Computed values

r²SCAN run on Ca₄InGe₄(001) surface [C2/c], outermost layer Ca, subsurface Ca and Ge finished: work function = 2.3 eV
r²SCAN run on EuC₂(001) surface [I4/mmm], outermost layer C, subsurface Eu finished: outer atoms move out from slab middle (C) = -0.05 Å
r²SCAN run on Zr₃Ge(001) surface [P4₂/n], outermost layer Zr, subsurface Zr and ZrGe finished: surface energy = 1.9 J/m²
r²SCAN run on HfO₂ [Pca2₁], Ta-on-Hf substitution paired with a Si-on-Hf substitution (remark: some electrons of Si_Hf–Ta_Hf(-4) may be the host's own; the host may rearrange around Si_Hf–Ta_Hf(-4)) finished: binding energy (positive if they attract) (Si_Hf(-2) + Ta_Hf(-2) → Si_Hf–Ta_Hf(-4)) = -0.07 eV
r²SCAN run on α-Mg, neutral single vacancy, magnesium-rich environment finished: unrelaxed formation energy = 0.97 eV
r2SCAN+rVV10 with HSE06 band edges run on Ta2PdS6 [C2/m], Ta vacancy, in the growth that favours it most finished: formation energy with Fermi level at valence band top (charge -3) = 4.74 eV
r²SCAN run on Sr₄ZrTi₃O₁₂(100) surface [P4/mmm], outermost layer ZrTi₃O₈, subsurface Sr₄O₄, from the bulk band edges finished: electron affinity = 4.2 eV
r2SCAN+rVV10 with HSE06 band edges run on CaAl2Si2-type BaMg₂As₂, K-on-Ba substitution, Δμ at the growth limit of lowest defect ΔHf finished: formation energy with Fermi level in mid gap = -0.15 eV
r²SCAN run on BiHfSbO₆(101̄2) surface [P3̄1c], outermost layer 2 O, subsurface O finished: surface energy = 0.9 J/m²
r2SCAN with HSE06 band edges run on BeSeO₃·H₂O [P2₁2₁2₁], Cl-on-O substitution, Wyckoff position 4a (0.23, 0.42, 0.14) (remark: further charges may be stable) finished: transition level above valence band (+1/-1) = 3.59 eV, transition level below conduction band (+1/-1) = 2.99 eV
HSE06 run on Rb₃Sb₂Br₉ [P2₁/c], Br vacancy, Wyck. 4e, frac. coords [0.18, 0.7, 0.61] finished: transition level above valence band (+1/0) = 1.52 eV, transition level below conduction band (+1/0) = 1.23 eV, transition level above valence band (0/-1) = 2.09 eV, transition level below conduction band (0/-1) = 0.67 eV
r²SCAN run on TaVO₅(101̄) surface [P2₁/c], outermost layer O, subsurface O, O, V, V, O and TaO₃, from the bulk band edges finished: ionization potential = 9.2 eV
r2SCAN+rVV10 run on Nb₃SI₆Br [P3m1] finished: exfoliation energy = 18.0 meV/Å², exfoliation energy = 80 meV/atom, layer step in vacuum level = 0.87 eV, layer thickness between outermost nuclei = 3.57 Å, layer strain when freed = -0.2 %
r²SCAN run on GaRuO₄ [P2₁/c], neutral Ga vacancy, gallium-rich environment finished: formation energy = 7.5 eV
r2SCAN+rVV10 with HSE06 band edges run on Cu₂MgSnTe₄ [I4̄2m], antisite Mg on the Sn sublattice (remark: further charges may be stable) finished: unpaired electrons (charge -1) = 1, unpaired electrons (charge -2) = 0.00
r2SCAN+U run on SrCoRuO₆(112̄0) surface [P312], outermost layer a half layer of O, subsurface a half layer of O and O finished: surface energy = 0.9 J/m²
r2SCAN with HSE06 band edges run on Cu2ZnSiS4 [Pc], S vacancy, site 2a at 0.62 0.14 0.99 finished: unpaired electrons (charge +2) = 0.00, unpaired electrons (charge 0) = 0.00, unpaired electrons (charge -1) = 1, unpaired electrons (charge -2) = 0.00
HSE06 run on CsCuBr3 [C2221], (110) surface, ending in Cs over Br, from the bulk band edges finished: electron affinity = 4.2 eV
HSE06 run on ZnInCrS₄(110) surface [Imma], outermost layer a half layer of Zn, subsurface S, from the bulk band edges finished: electron affinity = 4.2 eV
r2SCAN+U run on DyFeO₃(121) surface [Pnma], outermost layer O, subsurface 2 O, O and O, from the bulk band edges (remark: 4f levels left out) finished: ionization potential = 6.6 eV
HSE06 run on anatase TiO₂, N-on-O substitution paired with a Mg-on-Ti substitution (remark: Mg_Ti–N_O(+5) has rearranged away from the named sites; Mg_Ti–N_O(+5) may not be converged; shallow levels aren't counted) finished: highest stable charge = 5 e
HSE06 run on HfZrO₄ [Pc], Si-on-Hf substitution paired with a Mg-on-Hf substitution, ordered alloy structure finished: binding energy (positive if they attract) (Mg_Hf(-2) + Si_Hf(0) → Mg_Hf–Si_Hf(-2)) = 0.62 eV
r2SCAN with HSE06 band edges run on InGa₃N₄ [P3m1], Sn-on-In substitution, chemical potentials set by the host's decomposition products finished: formation energy with Fermi level at valence band top (charge +1) = -1.39 eV, formation energy with Fermi level at valence band top (charge 0) = 0.45 eV
r2SCAN with HSE06 band edges run on K₂Na₄Be₂O₅ [P4₂/mnm], Al-on-Be substitution finished: transition level above valence band (+1/0) = 3.02 eV, transition level below conduction band (+1/0) = 1.12 eV
r²SCAN run on cobaltite (CoAsS), (100) surface plane, outermost layer AsS, subsurface 2 Co finished: outer atoms move out from slab middle (S) = -0.07 Å, outer atoms move out from slab middle (As) = -0.07 Å
r2SCAN+U run on HfVO₄(010) surface [C2/m], outermost layer HfVO₄, subsurface HfVO₄, from the bulk band edges finished: ionization potential = 5.6 eV
r2SCAN+rVV10 with HSE06 band edges run on Ba₃S₄I₂ [C2/c], Se-on-I substitution, chemical potentials set by the host's decomposition products finished: formation energy with Fermi level in mid gap = 0.14 eV
HSE06 run on Hf₂N₂S [Immm], Dy-on-Hf substitution (remark: 4f levels left out) finished: transition level above valence band (0/-1) = 0.01 eV, transition level below conduction band (0/-1) = 3.19 eV
r²SCAN run on zinc-blende AlAs(110) surface [F4̄3m], outermost layer AlAs, subsurface AlAs, from the bulk band edges finished: electron affinity = 3.8 eV [observed: AlAs (F-43m): electron affinity = 3.5 eV (approximate value)]
r²SCAN run on Y₃MgAgAu₂Ga₂(010) surface [Amm2], outermost layer Ga, subsurface Au finished: work function = 4.4 eV
HSE06 run on LaTi₀.₅Ga₀.₅O₃ [Pnma], chemically disordered alloy finished: calculated band gap = 2.1 eV
r²SCAN run on Zr3Rh7Si4 [C2/m], (010) surface, ending in Zr3Rh7Si4 over Zr3Rh7Si4 finished: work function = 4.4 eV